DFT results

| crystal | symmetry | case | functional | remark | result |
|---|---|---|---|---|---|
| tetragonal ScRuCo2C | P4/mmm, No. 123 | - | MACE-MPA-0 (machine-learned potential) | - | arithmetic mean of the Voigt and Reuss shear moduli 86.22 GPa; Young's modulus (Voigt–Reuss–Hill average) 222.3 GPa; second-order elastic constant C11 289.0 GPa; second-order elastic constant C12 130.7 GPa; second-order elastic constant C13 102.0 GPa; second-order elastic constant C33 332.3 GPa |
| Hf4IrAs | P4/mcc | Ga substituting for As, 1 in 4 | r2SCAN | - | unit cell dimension a 6.499 angstrom; c lattice constant 5.549 angstrom; average distance from the impurity site to the 10 nearest atoms 2.817 angstrom; ΔV/V (per-atom volumes) 0.291 % |
| monoclinic ordered ZrPtS3Te0.5Se0.5 | Cm, No. 8 | - | PET-OMat-S (machine-learned potential) | doubtful: it includes the strain energy of another functional's geometry | formation enthalpy -0.94 eV per atom |
| monoclinic Au8In | C2/m, No. 12 | - | PET-MAD-S 1.6 (machine-learned potential) | without LO-TO splitting | maximum zone-center phonon frequency (no LO-TO splitting) 120 cm⁻¹ |
| Hf3S3Se2Te | R3 | - | r2SCAN+D3(BJ) | - | mean atomic volume 24.9 Å^3/atom |
| monoclinic Li3CeBi2 | C2/m, No. 12 | - | HSE06 | - | computed bandgap energy 0.23 eV |
| orthorhombic Ag2CdGeS4 | Pna2_1, No. 33 | point defect Au_Cd, site fraction 1/4 | r2SCAN+SOC | - | ΔE_sub 2.20 eV |
| BaMg | P4/mmm | (101) surface, 12.1 Å film | rev-vdW-DF2 | doubtful: it includes the strain energy of another functional's geometry | specific surface energy 0.51 J m⁻² |
| Sr2Rh | - | (111) film, thickness ~8 Å, Na replacing the outermost Sr atoms | PBEsol | - | avg. NN distance r_NN 2.983 angstrom; distance between the outermost atomic planes 5.965 angstrom; shortest interatomic distance between a substituted site and the remainder of the film 3.156 angstrom |
| rhombohedral CaBi2S4 | R-3m, No. 166 | sheet, 1 layer thick | rVV10 | - | electron affinity 5.11 eV |
| tetragonal AgSn4Sb5 | I4/mmm, No. 139 | (100) surface, 8.5 Å thick | HSE06 | doubtful: it includes the strain energy of another functional's geometry | specific surface energy 0.21 J m⁻² |
| LuPd2Si | Pnma | (100) surface, 7.1 Å film | PBEsol | - | workfunction 4.68 eV |
| tetragonal RuNbO4 | I4_1md, No. 109 | - | HSE06 | - | total magnetic moment per atom 0.17 μ_B/atom |
| Ba2Rh3IrSn4 | P-4m2 | Cd substituting for Sn (site 2 of 3), 1 in 16 | r2SCAN+rVV10+SOC | doubtful: it includes the strain energy of another functional's geometry | ΔE_sub 0.73 eV |
| monoclinic ordered Sr0.75Ca0.25SnO3 | Pm, No. 6 | neutral point defect V_O (site 2 of 8), supercell of 40 atoms | r2SCAN | - | maximum host-atom displacement 0.100 angstrom |
| monoclinic TaMo3Ge7Si | Pm, No. 6 | point defect Mn_Mo (next to 9 Ge), site fraction 1/6 | HSEsol | - | near-Fermi-level density of states (DOS, window half-width ≈ 0.4 eV) 0.145 states/eV per atom |
| orthorhombic ordered Sn0.5SiGe1.5C | Pmm2, No. 25 | - | LDA | doubtful: it includes the strain energy of another functional's geometry | formation enthalpy 0.48 eV per atom |
| monoclinic ordered Cd0.5Zn0.5S | Pm, No. 6 | point defect P_S (site 4 of 8), site fraction 1/16 | TPSSh | - | computed widest DOS gap near the Fermi level E_F 1.191 eV; computed energy of the lowest unoccupied state relative to the highest occupied state 0.000 eV; net μ_spin per cell 1 Bohr magnetons; largest atomic spin magnetic moment 0.274 Bohr magnetons |
| tetragonal Zr4NbN4 | I4/m, No. 87 | neutral point defect Zr_Nb, 36-atom simulation cell, with respect to the elemental phases | HSE06 | doubtful: it includes the strain energy of another functional's geometry | defect formation energy -0.60 eV |
| monoclinic barium acetylide | C2/c, No. 15 | (010) surface, 4.7 Å thick | optB88-vdW | doubtful: it includes the strain energy of another functional's geometry | specific surface energy 0.75 J m⁻² |
| orthorhombic BaTi2HfO6 | Pmn2_1, No. 31 | - | r2SCAN+D3(BJ)-ATM | - | largest atomic spin magnetic moment 0.720 Bohr magnetons |
| rhombohedral LiFePb2O6 | R3, No. 146 | neutral point defect V_O (next to 1 Fe), supercell of 40 atoms | r2SCAN | - | maximum host-atom displacement 0.550 angstrom |
| orthorhombic ordered PbSe0.75Te0.25 | Cmmm, No. 65 | neutral point defect V_Se (site 2 of 2), 32-atom simulation cell, with respect to the elemental phases | PBEsol | - | defect formation energy 2.28 eV |
| rhombohedral Li2TlBiCl6 | R-3, No. 148 | neutral point defect Tl_i, 30-atom simulation cell, with respect to the elemental phases | PBEsol | - | defect formation energy 1.00 eV |